Simulation summary

CoNi3Si4 (Pm), Fe substituting for Co, under +2% of biaxial strain in the (100) plane (on the ordered crystal's own axes), 1 in 4; PBEsol; substitution energy E<sub>sub</sub>: 0.30 eV
orthorhombic titanium niobium silicide TiNbSi<sub>2</sub> (Immm), Mo<sub>Nb</sub> defect, sublattice concentration 1/8; PET-OMAD-S (machine-learned potential); substitution energy E<sub>sub</sub>: 0.43 eV
zincblende ZnS(110) slab (F-43m), 11.6 Å thick layer; r²SCAN; average nearest-neighbour interatomic distance: 2.289 angstrom; slab thickness between the outermost nuclei: 9.787 angstrom; min. internuclear distance: 2.252 angstrom
B3 AlP(110) slab, 11.7 Å thick layer; PBE; E<sub>surf</sub>: 0.90 J m-2